Calculated properties

Formula, Symmetry, Theory, Result
RbLi2AsSe4, I-42m, r²SCAN+rVV10 shifted to the HSE06 gap, refractive index at long wavelengths 2.26; electronic permittivity 5.10; refractive index at 589 nm 2.43; birefringence at long wavelengths 0.054; birefringence at 589 nm 0.066; onset of direct absorption at 1 per μm 2.73 eV
ZnFeO(BO₃), Pmc2₁, r²SCAN+U shifted to the HSE06 gap, refractive index at long wavelengths 1.99; electronic permittivity 3.97; refractive index at 589 nm 2.06; birefringence at long wavelengths 0.085; birefringence at 589 nm 0.106; Abbe number 16